According to r²SCAN, S on As's site in cubic BAs (F-43m) has a distance from the S atom to its nearest neighbour, B (charge 0) of 1.94 Å and a displacement of the S atom from the lattice site (charge 0) of 0.18 Å.